Q: What does DFT-LDA give for rutile-phase TiO2 containing 2 Al in place of Ti and 1 vacant O site per 24 formula units (minimum-energy configuration among those examined, at zero applied stress) (remark: not checked against measurements)?
A: The energy relative to 0.917 rutile TiO2 + 0.042 corundum Al2O3 is 78.7 meV per formula unit.